monoclinic CoSi3Zr3 (space group C2/m, monoclinic), substitutional molybdenum on the zirconium site (7-fold site), 1 in 18 | DFT-HSE06 | density of states within about 0.4 eV of the Fermi level 0.375 states/eV per atom
tetragonal Pt3V2 (space group I4/mmm, tetragonal), neutral interstitial carbon atom, 25-atom cell | HSE12s | density of states within about 0.4 eV of the Fermi level 0.520 states/eV per atom
hexagonal BaMg2 (space group P63/mmc, hexagonal) | DFT (LDA) | density of states within about 0.4 eV of the Fermi level 0.863 states/eV per atom
Zr3Ag3S8 (space group R-3m), In substituting for Ag (6-fold site), 1 in 6 | DFT (LDA) | density of states within about 0.4 eV of the Fermi level 0.116 states/eV per atom
anti-CdI2-type Ti2O (space group P-3m1), Ag substituting for Ti, 1 in 18 | AM05 | density of states within about 0.4 eV of the Fermi level 0.526 states/eV per atom
monoclinic B2Ca3PdPt6 (space group C2/m, monoclinic), substitutional gold on the platinum site, 1 in 18 | optB88-vdW | density of states within about 0.4 eV of the Fermi level 0.257 states/eV per atom
triclinic Ag8Ba3Ga3 (space group P-1, triclinic) | DFT-PBEsol | density of states within about 0.4 eV of the Fermi level 0.489 states/eV per atom
hexagonal C2Cr4PZn (space group P-6m2, hexagonal), substitutional aluminum on the zinc site, 1 in 4 | DFT-HSE06 | density of states within about 0.4 eV of the Fermi level 0.318 states/eV per atom | spin polarisation near the Fermi level -9.04 % | net spin moment of the cell 38.96 μB | largest spin moment on one atom 2.671 μB